Calculated properties

| Formula | Space group | Case | Functional | Result |
|---|---|---|---|---|
| Zr19C16As4 | R-3m | face: (0 0 1) | r2SCAN meta-GGA | surface energy of the most stable (001) termination 0.09 J/m^2; work function of the most stable (001) termination 5.17 eV |
| RaAg2GeSe4 | I-42m | face: (0 0 1) | r2SCAN meta-GGA | surface energy of the most stable (001) termination 0.30 J/m^2 |
| YAu2 | I4/mmm | face: (0 0 1) | r2SCAN meta-GGA | surface energy of the most stable (001) termination 1.34 J/m^2; work function of the most stable (001) termination 4.66 eV |
| silver gallium telluride (AgGaTe2) | P-4m2 | face: (0 0 1) | r²SCAN+rVV10 | surface energy of the most stable (001) termination 0.40 J/m^2 |
| Ga2SiTe | P-4m2 | face: (0 0 1) | r²SCAN+rVV10 | surface energy of the most stable (001) termination 0.69 J/m^2 |
| LaPdGe | P63/mmc | face: (0 0 1), element: Pd | r2SCAN meta-GGA | surface energy of the most stable (001) termination 0.89 J/m^2; work function of the most stable (001) termination 3.09 eV; proportion of palladium on the (001) face viewed from above 23 % |
| La2GaN2 | P4/nmm | face: (0 0 1) | r2SCAN meta-GGA | surface energy of the most stable (001) termination 0.68 J/m^2; work function of the most stable (001) termination 1.91 eV |
| Zn2GeSiP4 | I-4 | - | r²SCAN+rVV10 | surface energy of the most stable (001) termination 0.98 J/m^2 |